First-principles data

According to r2SCAN molecular dynamics, the recoil ejection of Si from the surface of bare NiSi(010), in the setting Pnma, whose b is the shortest axis (kick 25° from the outward normal at a random open azimuth to the Si atom, which has 4 Si-Ni and 1 Si-Si bonds to the surface and lies 0.01 Å below the highest atom, 1.13 nm² cell at 0 K, one trajectory after a recoil of 9.137 eV) has a maximum restoring force on the Si atom of 2.74 eV/Å, a height gained by the silicon atom at the force maximum of 2.08 Å, a polar angle of the outgoing velocity as the Si comes free of 63 °, an in-plane kinetic energy of Si on leaving the surface of 2.13 eV, a total kinetic energy of the slab atoms at the moment the Si comes clear of 0.42 eV and a maximum slab-atom displacement d$_{max}$ as the Si clears the surface of 0.59 Å.